Q: What does r2SCAN+rVV10+SOC give for Zn4Te3Se (space group I4mm, no. 107)?
A: The theoretical energy gap is 0.89 eV.

Task: estimate the DFT-LDA result for SbSe2 (space group P-3m1).
Answer: theoretical energy gap 0.00 eV

Q: What does HSEsol give for a (1 0 0)-oriented Hf7Zr3 surface (space group Immm, no. 71) (9.6 Å film)?
A: The theoretical energy gap is 0.00 eV.

Q: What does hybrid DFT (HSE06) give for La6As3BiSb2 (space group C2/m, no. 12)?
A: The theoretical energy gap is 0.00 eV.

Q: What does HSE03 give for a (1 1 0)-oriented Y3Ag2In surface (space group P4/mmm, no. 123) (5.1 Å film)?
A: The theoretical energy gap is 0.00 eV.

Task: estimate the GW (G0W0@r2SCAN) result for an isolated sheet of InGa3Te2Se2 (space group Cm, no. 8) (2 layers).
Answer: theoretical energy gap 1.73 eV

Task: estimate the r2SCANh result for Sr4SbAsBr2 (space group I-4m2, no. 119).
Answer: theoretical energy gap 1.93 eV

Q: What does r2SCAN+SOC give for SrZn2Al5 (space group Immm, no. 71)?
A: The theoretical energy gap is 0.00 eV.